DFT results

Calculations on substitutional Mg on an In site near the amorphous HfO2/amorphous In3GaZn2O8 interface (6-coordinated site (all O) in amorphous In3GaZn2O8, 1.1 Å away from interface 2) with r²SCAN (remark: one site in one model; a metastable level in HSE06; the glass itself may hold the carrier; involves a charge at which the stack's own anions bond to each other; not converged with the cell's size; the same calculation in HSE06 missed its lab check) yield an E_t − E_v (+1/0), a-In3GaZn2O8 of 0.61 eV.
With TASK, we obtain for an O vacancy with added S near the interface of amorphous Al2O3 on amorphous In3GaZn2O8 (0.4 Å into the amorphous In3GaZn2O8 from interface 1) (remark: one site in one model; the glass itself may hold the carrier; the passivant doesn't stay bonded at the defect; includes a wider rearrangement of the stack; an unsure charge correction; its depth differs with its charge; the same calculation in HSE06 missed its lab check) an E_t − E_v (+6/+4), a-In3GaZn2O8 of 1.23 eV and an E_t − E_v (+6/0), a-In3GaZn2O8 of 0.97 eV.